| Formula | Case | Method | Remark | Result |
|---|---|---|---|---|
| ionizing collision of an electron with a free NbCl5(PH3) molecule producing NbCl4(PH3) + Cl⁺ + 2e | - | B2GP-PLYP-D3(BJ)//ωB97X-D3(BJ) | not checked against measurements | thermochemical threshold Eth(0 K) 15.95 eV |
| peroxide center from intrinsic hole trapping (q = +2) in amorphous indium-gallium-zinc oxide with a metal atom ratio of 3:2:1 | on atoms within a few Å of an O site at the top of the valence band, originally bonded to Ga at 1.96 Å, Zn at 1.97 Å, Zn at 2.04 Å, In at 2.32 Å, Fermi level at the conduction band minimum, against the perfect film | HISS | a learned potential made the glass; not checked against measurements, and a related check on crystals missed; one site in one model | formation energy at charge +2 3.62 eV |